According to PBEsol, delafossite AgAlO2 (R-3m) (-0.8% biaxial strain in the (0001) plane) has a calculated minimum direct energy gap of 2.803 eV.
At the GW (G0W0 from r2SCAN) level, K2NaH2F (Cm) (+1.2% equibiaxial strain in (001)) shows a calculated minimum direct energy gap of 6.357 eV.
At the HSE06 level, CsNbTeO6 (P312) shows a calculated minimum direct energy gap of 3.514 eV.
According to DD-r2SCANH, YSH (P-6m2) ((11-20) in-plane biaxial strain of +1.6%, no out-of-plane cell relaxation) has a calculated minimum direct energy gap of 3.296 eV.
According to DD-RSH-CAM+SOC, Ba2CN2Br2 (C2/m) has a calculated minimum direct energy gap of 6.596 eV.
At the HSE06 level, ScGa2Al2N5 (R3m) (+1% biaxial strain in the (0001) plane) shows a calculated minimum direct energy gap of 3.710 eV, an E_strained − E_unstrained of 3.012 meV per atom and an average in-plane stress (tensile positive) of 4.108 GPa.
According to PBEsol, SrLa2S2H4 (I4/mmm) has a calculated minimum direct energy gap of 1.516 eV.
According to HSE06, AgCuTlInTe4 (I-4) has a calculated minimum direct energy gap of 0.221 eV.